## α-In$_{2}$Se$_{3}$-structured bilayer In$_{2}$S$_{3}$ with cation coordination 6-4-4-6 and site sequence AcBbA BcCaB from bottom to top, at -4% biaxial strain, sites lettered from the bottom, anions in capitals
HSE06 on r²SCAN+rVV10 geometries results
remark: not checked against measurements; a layer's own planes slip at some shifts, so it may keep its form only by symmetry
atom-averaged electrostatic potential of the upper layer minus that of the lower layer: 3.3 mV